[PET-OMat-S (machine-learned potential)] NbCo4Ag [F-43m] (remark: without LO-TO splitting): maximum zone-center phonon frequency (no LO-TO splitting) = 340 cm⁻¹
[HISS] Mg2Cd2Hg2TeS5 [C2]: calculated band gap = 2.0 eV
[GGA-PBEsol] In2AlP3 [P-3m1], -3% biaxial strain in the (0001) plane, other dimensions held: N(E) within ~0.2 eV of EF = 0.449 states/eV per atom, direction-averaged Drude plasma frequency = 5.654 eV, in-plane Drude plasma frequency = 5.622 eV, ωp ∥ c = 5.718 eV, ρ × λ (directional average) = 11.63 10⁻¹⁶ Ω m², basal-plane ρλ = 11.63 10⁻¹⁶ Ω m²
[r²SCAN] Al3PAs2 [Imm2], under 4 GPa: d_max from Al to its first coordination shell = 2.419 angstrom, ΔV/V0 = -4.390 %